Computed values

- Al1 Ru3 Sc2 (010) surface [No. 65], thickness t = 13.1 Å: HSE06 density of electronic states g(E) within roughly 0.2 eV on either side of the Fermi level 0.496 states/eV per atom
- Sb8 Te3 [No. 12]: r2SCAN density of electronic states g(E) within roughly 0.4 eV on either side of the Fermi level 0.157 states/eV per atom
- Hf2Pd2Au, (001) film, about 10 Å thick (on the ordered crystal's own axes), with Ag for the outermost Au: HSE06 work function Φ 4.17 eV
- orthorhombic SiSe$_{2}$, tungsten on the silicon site (W$_\text{Si}$), 1 out of 16: HISS computed E$_{LUMO}$ − E$_{HOMO}$ 1.861 eV